Calculations on H$_4$MnO$_2$Cl$_2$ in C2/m with DFT-r2SCAN (remark: not the ground state) yield a theoretical band gap of 3.04 eV. With DFT (LDA), we obtain for LiGa$_3$ in Pm$\bar{3}$m a formation energy of -0.21 eV per atom.